Simulation summary

Co(0001) (clean surface), ordered monolayer of the carboxylic acid C3H6O2 (R-COOH → RCOO* + ½ H2, R = ethyl), grafting density 4.76 molecules/nm², 1 per simulation cell by rev-vdW-DF2 (remark: not checked against measurements; uncertain by about 0.2 μB) → adsorption-induced change in the spin magnetic moment of the ferromagnetic slab 0.0 μB per molecule